First-principles data

Task: estimate the DFT (PBEsol) result for As on the Ga site in beta-Ga2O3 (octahedral Ga site, charge +2).
Answer: arsenic–oxygen separation for the 5th to 6th closest neighbouring oxygen atoms 1.92 Å and bond-stretching force constant k between As and its 5th through 6th closest O atoms 3.5 eV/Å²